r2SCAN predicts that Hf3CuO in Cmcm has a bulk modulus B0 of 170 GPa.
r2SCAN gives LiMn2Si2Te6 in P-31c a shear modulus of 19 GPa and a Young modulus of 49 GPa.
r2SCAN+U gives SrCa3Mn8O16 in P1 a formation enthalpy of -2.4 eV/atom.
HSE06 predicts that Li2LuSiN3 in C2/m has a theoretical band gap of 3.8 eV.
r2SCAN predicts that Al3SiCN3 in Cmc21 has a volume per atom of 10 Å3/atom.
r2SCAN predicts that Li2Cu2SiTe3Se in Pnma has a volume per atom of 24 Å3/atom.
RPBE predicts that a (0 1 0)-oriented surface of Er3Ru2Ge3 in Cmcm has a ΔE_ads of undissociated N2 at the RPBE level of -0.49 eV.
r2SCANh gives DyZnAsO in R-3m (remark: 4f moments left out) a net magnetic moment μ of 0.0 μ_B/atom.
r2SCAN predicts that HfTaC2 in P4/nmm has a volume per atom of 12 Å3/atom.
r2SCAN gives ThHfCN in R3m a formation enthalpy of -1.2 eV/atom.
band alignment in G0W0 (on r2SCAN's bands) predicts that a (11-20)-oriented surface of ZnHfN2 in P3m1 (against: water) (remark: a learned potential puts a cut that couldn't be used 0.16 J/m² lower) has an E_CBM − E(H⁺/H₂) at pH 7 (G0W0, vacuum energy scale) of 2.33 eV, a G0W0 driving force for oxygen evolution at pH 7 of -0.17 eV and a limiting driving force for water splitting at pH 7 on the most stable surface (G0W0) of -0.17 eV.
HSE06 gives YB3C3 in P6322 a net magnetic moment μ of 0.0 μ_B/atom.